{"formula": "amorphous mixed oxide of indium, gallium and zinc in the atomic proportions 4:1:1", "case": "12 Zn atoms, no defects, quench #5", "xc": "r2SCAN", "remark": "not checked against measurements; a learned potential made the glass", "std dev of initial-state ΔBE(Zn 1s) over atomic sites [eV]": 0.21, "minimum initial-state Zn 1s binding energy shift relative to the mean [eV]": -0.34, "maximum initial-state Zn 1s binding-energy shift relative to the mean over these atoms [eV]": 0.41}